Calculated properties

monoclinic CdBiSb (C2), Mössbauer signal from 121Sb nuclei; r²SCAN+rVV10; Sb isomer shift relative to InSb: -1.93 mm/s; Sb quadrupole coupling constant: 5.98 mm/s; electric field gradient (EFG) Vzz at antimony nuclei: -13.6 ×10²¹ V/m²; ηQ(Sb): 0.76
orthorhombic MgSb (Pbca), Mössbauer signal from 121Sb nuclei; r²SCAN+rVV10; Sb isomer shift relative to InSb: 0.22 mm/s; Sb quadrupole coupling constant: -18.14 mm/s; electric field gradient (EFG) Vzz at antimony nuclei: 41.4 ×10²¹ V/m²; ηQ(Sb): 0.07